Computed values

Formula  System  Functional  Ni–Cl separation for the bond that undergoes scission in the reaction [Å]  Mayer bond order of the Ni–Cl bond broken in the reaction  H–Si separation for the bond that undergoes scission in the reaction [Å]  Mayer bond order of the H–Si bond broken in the reaction  d(Ni–Si) for the bond formed by the reaction [Å]  MBO of the Ni–Si bond that forms in the reaction
pre-reaction complex of the gas-phase silylation NiCl2 + SiH2Cl2 → Ni(SiHCl2)Cl + HCl  spin multiplicity 3  ωB97X-D3(BJ)  2.13  0.93  1.47  0.95  3.52  0.00